ordered Mg0.75Zn0.25O in P4/mmm, -2.4% biaxial strain parallel to (001) by DFT-PBEsol => lattice strain perpendicular to the (001) planes 1.877 %